Calculated properties

When Al substituting for In in BaAg3In4 (P4/mmm) (6.25% Al) is calculated with HSE06 hybrid DFT, the N(E) within ~0.4 eV of EF is 0.392 states/eV per atom.

We ran r2SCAN meta-GGA on Si on the B site (site 3 of 4) in monoclinic Al4B4N7P (No. 6) (12.5% Si doping) (remark: doubtful: the k-mesh, or the interpolation on it, may be too coarse) and found that its N(E) within ~0.4 eV of EF is 0.022 states/eV per atom.

When trigonal Sr3PdSn3Bi2 (No. 157) is calculated with DFT-LDA, the N(E) within ~0.4 eV of EF is 0.471 states/eV per atom.

When a neutral O interstitial defect in monoclinic AgAl (No. 12) (supercell of 24 atoms) is calculated with HSE06 hybrid DFT, the N(E) within ~0.4 eV of EF is 0.214 states/eV per atom.

When tetragonal Ni2AuZn (No. 123) is calculated with r2SCAN meta-GGA, the N(E) within ~0.4 eV of EF is 0.725 states/eV per atom, the spin polarisation near the Fermi level is -56.67 % and the highest spin moment of any atom is 0.390 Bohr magnetons.

We ran r2SCAN meta-GGA on tetragonal La4PSeS2 (No. 119) and found that its N(E) within ~0.4 eV of EF is 0.482 states/eV per atom, its VRH shear modulus G is 43.87 GPa, its Hill-averaged Young's modulus is 111.1 GPa, its La4PSe3–La4PS3 mixing energy (I4/mmm endmembers as reference) is 8.014 meV atom⁻¹, its VRH Poisson's ratio is 0.266 and its longitudinal sound velocity vl (polycrystalline) is 4.940 km/s.

When Sn on the In site in trigonal Sr2AuIn6 (No. 164) (1/36 substitution) is calculated with HSE06 hybrid DFT, the N(E) within ~0.4 eV of EF is 0.425 states/eV per atom.

We ran N12 on Co on the Pd site (site 1 of 3) in orthorhombic La4Pd3Ag (No. 25) (1/12 substitution) and found that its N(E) within ~0.4 eV of EF is 0.989 states/eV per atom.

When Cd substituting for Ni in HfNi2Si2 (I4/mmm) (1 in 10) is calculated with HISS, the N(E) within ~0.4 eV of EF is 0.279 states/eV per atom.

When MnCuGa (P63/mmc) is calculated with WC, the N(E) within ~0.4 eV of EF is 0.576 states/eV per atom, the spin polarisation near the Fermi level is -32.35 % and the highest spin moment of any atom is 2.818 Bohr magnetons.

When a neutral Fe-site vacancy in tetragonal Ta2FeB2 (No. 127) (supercell of 30 atoms) is calculated with DFT (PBEsol), the N(E) within ~0.4 eV of EF is 0.472 states/eV per atom, the spin polarisation near the Fermi level is 40.37 %, the total magnetic moment per cell is 7.397 Bohr magnetons and the highest spin moment of any atom is 1.542 Bohr magnetons.

We ran r2SCAN meta-GGA on Cu substituting for Rh (next to 4 Ir and 8 Rh) in IrRh6Zn (P4/mmm) (1 in 24) and found that its N(E) within ~0.4 eV of EF is 0.947 states/eV per atom.